{"formula": "gaseous MgF(OH)", "case": "name: fluoro(hydroxo)magnesium", "xc": "G0W0@ωB97X-D3(BJ)//ωB97X-D3(BJ)", "remark": "not checked against measurements", "ionization energy of occupied level 2, counted from the highest, degenerate levels grouped [eV]": 13.5, "ionization energy of occupied level 3, counted from the highest, degenerate levels grouped [eV]": 14.2, "ionization energy of occupied level 4, counted from the highest, degenerate levels grouped [eV]": 16.6, "ionization energy of occupied level 5, counted from the highest, degenerate levels grouped [eV]": 29.7, "ionization energy of occupied level 6, counted from the highest, degenerate levels grouped [eV]": 34.4}
{"formula": "amorphous indium-gallium oxide (1:5 In:Ga)", "case": "O atom (of a hydroxyl; neighbours Ga at 1.84 Å (which has 4 O), In at 2.15 Å (6 O); H at 0.987 Å; 0.99 Å from the defect) at interstitial H (charge +1; as a hydroxyl; nearest metals Ga at 2.2 Å, Ga at 2.5 Å, In at 2.6 Å, Ga at 2.8 Å and Ga at 3.0 Å), 1 eV broadening, energy scale calibrated to ZnO's measured peak", "xc": "r2SCAN with half a core hole", "remark": "not checked against measurements; a learned potential made the glass", "O K-edge absorption intensity at the top of peak 1 of 3 (as a cross section) [Mb]": 0.77, "O K-edge XAS intensity at the top of peak 2 of 3 (as a cross section) [Mb]": 1.58, "O K-edge XAS peak height (absolute cross section, 3rd of 3 peaks) [Mb]": 0.49}
{"formula": "wurtzite GaN", "sg": "P6_3mc", "case": "potassium substitutional on gallium, charge +1, spin 3/2, about Cs symmetry, nucleus: Ga with 4 N at 1.92 to 1.94 Å, 1.94 Å from the atom with the most spin, mean of 4 alike", "xc": "r2SCAN on HSE06 geometries", "remark": "a state with opposed spins is lower; the ground state is unsure", "CQ(⁶⁹Ga) [MHz]": 14.3, "atomic spin population (Voronoi partitioning) [electrons]": -0.008}
{"formula": "surface reaction PF3_ads → PF2_ads + F_ads on single-crystal Rh(100)", "xc": "harmonic transition-state theory on r2SCAN+rVV10//rev-vdW-DF2", "remark": "the same calculation in rev-vdW-DF2 missed its lab check on barriers", "log10 of the forward rate coefficient in s⁻¹ at 200 °C": 2.8, "log10 of the forward rate coefficient in s⁻¹ at 300 °C": 4.5, "log10 of the forward rate coefficient in s⁻¹ at 400 °C": 5.8, "log₁₀(k_−1/s⁻¹), reverse step, per site with θ = 1 for each reacting adsorbate, T = 300 °C": 3.5, "log10 of the reactive sticking coefficient at 300 °C": 0.0}
{"formula": "adsorbate-free β-Ga2O3(010)", "case": "etch step CHF3(g) → CF2 (near the surface, with no covalent bond to it) + F (on 2 Ga) + H (on 1 O) (CHF3 breaking its C-F bond), 1.37 nm² cell", "xc": "HSE06-D3(BJ)//r2SCAN+rVV10", "remark": "the surface is metastable, as it has a lower form", "computed initial thin-slab band gap including surface states [eV]": 3.06, "highest occupied level of the slab relative to the vacuum level before reaction [eV]": -7.21, "lowest unoccupied level of the slab relative to the vacuum level before reaction [eV]": -4.16, "computed electronic gap of the thin slab model with surface-bound products, counting surface states [eV]": 3.04}
{"formula": "HfZrO4", "sg": "Pc", "case": "hydrogen interstitial paired with a tungsten substitutional on hafnium, net spin 2 μB at charge +1 and 1 μB at charge 0, in a metastable form at charge +1", "xc": "DD-r2SCAN", "configuration-coordinate difference ΔQ between the q = +1 and q = 0 equilibrium geometries [amu^½ Å]": 3.97, "ΔR_max between charge states +1 and 0 [angstrom]": 1.08}
{"formula": "bare monoclinic ZrO2(-111)", "case": "N atom (bonded to 2 C and Si) of intact adsorbed SiH2(NEt2)2, coverage 0.75 per nm²", "xc": "r2SCAN ΔSCF on r2SCAN+rVV10 geometries", "remark": "not checked against measurements", "N 1s core-level shift (CLS) vs. N bonded to 2 C and Si in gas-phase BDEAS [eV]": -0.47, "initial-state part of the N 1s shift (relative to N bonded to 2 C and Si in gaseous SiH2(NEt2)2) [eV]": 0.72, "final-state (screening) part of the N 1s shift (relative to N bonded to 2 C and Si in gaseous SiH2(NEt2)2) [eV]": -1.19}
{"formula": "a-InGaZnO (In:Ga:Zn = 1:4:1)", "case": "O atom (bonded to 1 In and 2 Ga; to 3 Ga without the defect; 2.56 Å from the defect) at interstitial H (charge -1; as H on metal; nearest metals Ga at 1.7 Å, Zn at 1.9 Å, Ga at 2.5 Å, Ga at 2.6 Å and Ga at 3.2 Å)", "xc": "r²SCAN", "remark": "not checked against measurements; a learned potential made the glass; usually not the lowest form at this charge; without the cell's charged background, about 0.2 eV higher per unit of positive charge; with the core hole its sign may differ", "O 1s BE shift (initial state only) vs. mean O BE of the defect-free film [eV]": -0.73, "defect-induced initial-state shift in the O 1s binding energy of the same atom [eV]": -0.23}
{"formula": "B-for-Si substitution at the coincidence interface of O-terminated α-quartz SiO2(0001) on tetragonal MoSi2(110)", "case": "one solute atom per 1.59 nm², matched at 9:7 surface cells, rotated by 19°, SiO2 strained by 4.4% and 4%", "xc": "GGA-PBEsol", "remark": "the same calculation in r2SCAN missed its lab check; an idealized interface, with no sites tried inside the SiO2; the partner has distorted; the fracture surfaces are metastable; a lower, rearranged form isn't counted; the conductor would break within itself first; the bare oxygen-rich face may have a lower form", "Rice-Wang change in cleavage work per impurity atom (negative when embrittling), impurity left on the MoSi2 side of the cleaved interface [eV]": 0.22}
{"formula": "gas-phase dissociative electron attachment e⁻ + BCl2(OtBu) → BCl2⁻ + OtBu", "xc": "CCSD(T)//ωB97X-D3(BJ)", "remark": "not checked against measurements", "thermodynamic threshold (T = 0 K) [eV]": 4.45}
{"formula": "Na on Ni's site in amorphous Ni50Zr50", "case": "mean over sites", "xc": "PBEsol on r2SCAN geometries", "remark": "the same calculation in r2SCAN missed its lab check; a learned potential made the glass; only 1 site gave a value; sites were chosen for an easy hop of the host's atom", "Ea(vacancy hop) − Ea(Ni self-hop), from barrier difference minus vacancy binding [eV]": -0.62}
{"formula": "elementary step (CH3)3CNH2* → CH3C(CH2)(CH3)NH2* + H* on the Ru(0001) surface precovered by 3.1 Me-amd nm⁻²", "case": "1.59 nm² cell, Me-amd: N,N'-dimethylacetamidinate", "xc": "harmonic transition-state theory on rev-vdW-DF2", "remark": "this method missed its lab check on clean surfaces' barriers; may be too fast, as any rise to the separated fragments isn't counted", "log10 of the forward rate coefficient in s⁻¹ at 200 °C": -0.3, "log10 of the forward rate coefficient in s⁻¹ at 300 °C": 1.5, "log10 of the forward rate coefficient in s⁻¹ at 400 °C": 2.8, "log₁₀ of the reaction probability per gas-surface collision at 300 °C, without blocking by the layer": -11.7}
{"formula": "AlN(0001), with OH on three in four of the top Al atoms and H2O on the rest", "case": "C atom (in C8H26HfN4; bonded to 3 H and N; one of 8 alike) of reacted Hf(NMe2)4 (turned into C8H26HfN4 (with H2 from the slab, on O)), coverage 1.00 per nm²", "xc": "r2SCAN ΔSCF on r2SCAN+rVV10 geometries", "remark": "its lab check passed, but had no case like this; the slab has an unscreened polarization field; the surface is metastable, as it has a lower form; the slab's own field lowers the top's lines by roughly 0.55 eV against the substrate's; other products may be lower", "C 1s binding energy (referenced to the vacuum level of the adsorbate-free surface, calibrated to one measured line) [eV]": 291.55}
{"formula": "clean Ti(0001)", "case": "C atom (in C5HF4O2; bonded to 2 C and O) of reacted hexafluoroacetylacetone (enol) (split into C5HF4O2 (on Ti), 2 × F (on Ti) and H (on Ti)), coverage 0.84 per nm²", "xc": "PBEsol ΔSCF on r2SCAN+rVV10 geometries", "remark": "not checked against measurements; other products may be lower", "core-level C 1s binding-energy shift (relative to C bonded to O and 2 C in gaseous Hhfac, 1.31, 1.36 and 1.52 Å from its heavy neighbours, after adding the adsorbate-free surface's work function) [eV]": -3.25}
{"formula": "amorphous phase of La2Si2O7", "case": "reaction Si-O + HF → Si-F + H-O of one molecule with one Si-O bond, at one 1.66 Å bond picked as typical, with the attacked Si bonded to 4 O, and the leaving O to 2 Si at an angle of 118° to the bond", "xc": "PBE0-D3(BJ) on r2SCAN+rVV10 geometries", "remark": "a learned potential made the glass", "computed band gap Eg at Γ of the pristine host (no molecule present) [eV]": 6.96, "computed band gap Eg of the simulation cell (Γ point, pre-reactive complex) [eV]": 6.86}
{"formula": "the aqueous cleavage of the Si-Si bond of Si(SiH3)F2-SiH3 (a cluster model of silicon) by water", "case": "4 further explicit waters, in pure water, associative path", "xc": "DLPNO-CCSD(T)/CBS//B3LYP-D4 plus ωB97M-V/SMD solvation", "remark": "this method missed its lab check", "G_rel of the reactant complex (RC) at 25 °C, with the infinitely separated reactants set to zero [kJ mol⁻¹]": 29.8, "ΔG at 25 °C from the separated reactants to the first transition state (Si–O bond formation with hydrogen transfer) [kJ mol⁻¹]": 52.9, "ΔGIM relative to the sum of the isolated reactants (adduct intermediate, T = 25 °C) [kJ mol⁻¹]": 42.2, "Gibbs energy ΔG of the second TS (silicon–silicon bond cleavage and hydrogen transfer) relative to the separate reactants at 25 °C [kJ mol⁻¹]": 89.4, "Gibbs energy ΔG of the post-reactive complex relative to the reactants at infinite separation (25 °C) [kJ mol⁻¹]": -96.8}
{"formula": "amorphous gallium-zinc oxide (2:1 Ga:Zn)", "case": "O atom (bonded to 2 Ga and 2 Zn; 3.11 Å from the defect) at interstitial H (charge +1; as a hydroxyl; nearest metals Ga at 2.3 Å, Zn at 2.4 Å, Ga at 2.5 Å, Ga at 2.5 Å and Zn at 2.6 Å)", "xc": "r²SCAN", "remark": "such values missed their lab check; a learned potential made the glass", "¹⁷O quadrupole coupling constant (C_Q) [MHz]": 2.07, "EFG asymmetry parameter η": 0.50}
{"formula": "ruthenium interstitial in amorphous ZrSiO4", "case": "charge +2, Fermi level at mid-gap, mean over cells' lowest sites", "xc": "r²SCAN", "remark": "not checked against measurements; a learned potential made the glass", "heat of solution relative to bulk Ru [eV]": 2.66, "incorporation energy relative to an isolated Ru atom [eV]": -3.61}
{"formula": "corundum (Al2O3)", "case": "magnesium substitutional on aluminum paired with a chlorine substitutional on oxygen, charge +1, spin 1/2, about C1 symmetry, nucleus: Al with 6 O at 1.86 to 1.96 Å, 1.96 Å from the atom with the most spin", "xc": "DD-PBE0 on HSE06 geometries", "remark": "this charge is never the stable one", "²⁷Al nuclear quadrupole coupling constant (NQCC) [MHz]": 4.20, "atomic spin population (Voronoi partitioning) [electrons]": -0.005}
{"formula": "gaseous TiHF3", "case": "name: trifluorohydridotitanium", "xc": "G0W0@ωB97X-D3(BJ)//ωB97X-D3(BJ)", "remark": "not checked against measurements", "ionization energy of occupied level 1, counted from the highest, degenerate levels grouped [eV]": 12.5, "ionization energy of occupied level 2, counted from the highest, degenerate levels grouped [eV]": 15.6, "ionization energy of occupied level 3, counted from the highest, degenerate levels grouped [eV]": 15.9, "ionization energy of occupied level 4, counted from the highest, degenerate levels grouped [eV]": 16.3, "ionization energy of occupied level 5, counted from the highest, degenerate levels grouped [eV]": 16.8, "ionization energy of occupied level 6, counted from the highest, degenerate levels grouped [eV]": 36.7}
{"formula": "clean Cu(110)", "case": "ordered monolayer of the carboxylic acid C5H10O2 (R-COOH → RCOO* + ½ H2, R = butyl), 5.58 molecules per nm², 1 per cell", "xc": "BEEF-vdW on rev-vdW-DF2 geometries", "remark": "this kind of calculation missed its lab check; such changes were mostly too negative; a thicker slab binds a little more weakly", "change in work function after coating (Δφ) [eV]": 0.03}
{"formula": "an O vacancy near the interface of nitrided SiO2 on Si(001)", "case": "0.9 Å into the Si from interface 1, at a site bonded to 2 Si, Fermi level at the VBM of Si, against O2 molecules", "xc": "HSE06", "remark": "one site in one model; not checked against measurements", "formation energy, charge state 0 [eV]": 4.51, "formation energy, charge state -1 [eV]": 7.50, "formation energy, charge state -2 [eV]": 9.02}
{"formula": "a Si dangling bond (backed by three O) with added F near the interface of SiO2 on Si0.75Ge0.25(001) strained to Si", "case": "3.6 Å into the amorphous SiO2 from interface 2", "xc": "r²SCAN", "remark": "one site in one model; the site was built around H, so may be tight; a lower structure may be missing; not checked against measurements", "passivation energy referenced to molecular F2 (negative = exothermic, EF at mid-gap of Si0.75Ge0.25) [eV]": -6.18, "passivation reaction energy (negative if exothermic) from HF, releasing 1/2 H2, Fermi level at mid-gap of Si0.75Ge0.25 [eV]": -3.36}
{"formula": "elementary step CHCN* → CH* + CN* over Al/Cu-terminated η2-CuAl(001) with lattice axes ordered b < c < a", "xc": "r2SCAN+rVV10//rev-vdW-DF2", "remark": "the same calculation in rev-vdW-DF2 missed its lab check", "activation energy from the adsorbed reactant [eV]": 2.20}